First-principles data

With GGA-PBE, we obtain for Sr2AgInO4 [P4/mmm] a calculated smallest direct gap of 1.605 eV.
Calculations on alpha-tin monoxide [P4/nmm] with r2SCAN+D3(BJ) (remark: doubtful: the gap is so narrow that the bands may be crossed or inverted) yield a calculated band gap E_g of 0.06 eV. In experiments on it, the band gap is 0.7 eV (indirect, approximate).
Calculations on orthorhombic CdZnSSe [Pmm2] (at 0.5 GPa) with GGA-PBE yield an average electron effective mass of 0.11 m_e.
With PET-OMAD-S (machine-learned potential), we obtain for NaBiV2O7 [C2] (remark: without LO-TO splitting) a highest-frequency Γ mode without LO–TO splitting of 899 cm^-1.
Calculations on rhombohedral barium palladium oxide (Ba4PdO6) [R-3c] (+0.8% biaxial strain in the (10-10) plane) with r²SCAN yield a hole effective mass m_h* harmonically averaged over directions of 1.392 m_e, an elastic strain energy of 0.888 meV per atom and a direction-averaged in-plane stress σ_ip (positive for tension) of 1.236 GPa.
Calculations on BaNiSnTe4 [I-4] with PET-OMat-S (machine-learned potential) yield a V/N of 32.5 Å³/atom.
Calculations on ScBi2SbTe6 [R3m] with r2SCAN+rVV10 (remark: doubtful: it includes the strain energy of another functional's geometry) yield a ΔE_f of -0.51 eV per atom.
Calculations on monoclinic MoCrO5S [Pm] (-1.5% biaxial strain in the (001) plane) with PBE+D3(BJ) (remark: without LO-TO splitting) yield a highest-frequency Γ mode without LO–TO splitting of 1008 cm^-1.